- C2/m CoGe(100) on P2/c MgWO4(110): r2SCAN+rVV10 with HSE06 band edges (remark: this method failed a lab check: a barrier's change between two metals on one substrate) n-type barrier height 0.98 eV, p-type barrier height 3.83 eV
- YB₄(100) contact to CaZn₂As₂(0001): r2SCAN+rVV10 with HSE06 band edges (remark: this method failed a lab check: a barrier's change between two metals on one substrate) n-type barrier height 0.21 eV, p-type barrier height 1.01 eV
- Nb(111) contact to trigonal La₂O₃(0001): r2SCAN+rVV10 with HSE06 band edges (remark: this method failed a lab check: a barrier's change between two metals on one substrate) n-type barrier height 1.29 eV, p-type barrier height 3.98 eV
- Hf₅Si₃(0001) contact to SrF₂(111): r2SCAN+rVV10 with HSE06 band edges (remark: this method failed a lab check: a barrier's change between two metals on one substrate) n-type barrier height 2.02 eV, p-type barrier height 7.05 eV